r2SCAN predicts that Mg2TiTaN4 [P2/m, monoclinic] has a real part of the dielectric function at 633 nm of 5.1 and an imaginary dielectric function ε_2(633 nm) of 0.44.
r2SCAN predicts that SrCaPd [P2_1/c, monoclinic] has a real part of the dielectric function at 633 nm of -7.0 and an imaginary dielectric function ε_2(633 nm) of 7.8.
r2SCAN gives MgHfGa [P6_3/mmc, hexagonal] a real part of the dielectric function at 633 nm of 7.0 and an imaginary dielectric function ε_2(633 nm) of 19.
r2SCAN predicts that Mg2Ni3Sn [P6_3/mmc, hexagonal] has a real part of the dielectric function at 633 nm of -7.8 and an imaginary dielectric function ε_2(633 nm) of 13.
r2SCAN predicts that Pd8BiTe2 [C2/m, monoclinic] has a real part of the dielectric function at 633 nm of -4.9 and an imaginary dielectric function ε_2(633 nm) of 18.
r2SCAN predicts that Pt3In8Ga [Pm-3m] has a real part of the dielectric function at 633 nm of -3.6 and an imaginary dielectric function ε_2(633 nm) of 20.
r2SCAN predicts that Ta3Fe [P4/mmm] has a real part of the dielectric function at 633 nm of -5.1 and an imaginary dielectric function ε_2(633 nm) of 22.
r2SCAN predicts that Ba3AuGa [Fmmm, orthorhombic] has a real part of the dielectric function at 633 nm of -1.1 and an imaginary dielectric function ε_2(633 nm) of 11.
r2SCAN gives La3Y [Cmmm, orthorhombic] a real part of the dielectric function at 633 nm of -14 and an imaginary dielectric function ε_2(633 nm) of 22.
r2SCAN predicts that Pt2AuGa4 [C2/m] has a real part of the dielectric function at 633 nm of -8.5 and an imaginary dielectric function ε_2(633 nm) of 9.7.
r2SCAN gives Y2Pt3GaSi4 [P-4m2, tetragonal] a real part of the dielectric function at 633 nm of 3.5 and an imaginary dielectric function ε_2(633 nm) of 16.
r2SCAN predicts that Sc4GeSbSe2 [P2/m] has a real part of the dielectric function at 633 nm of 6.0 and an imaginary dielectric function ε_2(633 nm) of 14.
r2SCAN predicts that CuIr2Te4 [Fd-3m] has a real part of the dielectric function at 633 nm of 13 and an imaginary dielectric function ε_2(633 nm) of 13.
r2SCAN+U gives Sr3Fe2PdO9 [P-3m1, trigonal] a real part of the dielectric function at 633 nm of 5.5 and an imaginary dielectric function ε_2(633 nm) of 5.7.
r2SCAN+rVV10 predicts that Ca2InBi4 [I4/mmm] has a real part of the dielectric function at 633 nm of -11 and an imaginary dielectric function ε_2(633 nm) of 9.7.
r2SCAN predicts that PaVCo2H6 [R-3m, rhombohedral] has a real part of the dielectric function at 633 nm of 8.8 and an imaginary dielectric function ε_2(633 nm) of 16.
r2SCAN gives MoPtSi [Pnma, orthorhombic] a real part of the dielectric function at 633 nm of 7.4 and an imaginary dielectric function ε_2(633 nm) of 27.
r2SCAN gives Mg6RhCu5 [Cmmm, orthorhombic] a real part of the dielectric function at 633 nm of -14 and an imaginary dielectric function ε_2(633 nm) of 15.
r2SCAN gives NaGa4 [I4/mmm, tetragonal] a real part of the dielectric function at 633 nm of 1.6 and an imaginary dielectric function ε_2(633 nm) of 21.
r2SCAN+rVV10 gives Ba3SnBr2 [Immm] a real part of the dielectric function at 633 nm of 4.3 and an imaginary dielectric function ε_2(633 nm) of 5.3.
r2SCAN gives ZrRhSi [P21/m] a real part of the dielectric function at 633 nm of 8.2 and an imaginary dielectric function ε_2(633 nm) of 24.
r2SCAN+rVV10 predicts that Ca4Au2Bi5 [P2/m, monoclinic] has a real part of the dielectric function at 633 nm of -7.3 and an imaginary dielectric function ε_2(633 nm) of 12.
r2SCAN+rVV10 gives La4YAs5 [I4/m, tetragonal] a real part of the dielectric function at 633 nm of 8.3 and an imaginary dielectric function ε_2(633 nm) of 8.8.
r2SCAN gives Mg8Au2Ga3 [Cmmm, orthorhombic] a real part of the dielectric function at 633 nm of -19 and an imaginary dielectric function ε_2(633 nm) of 16.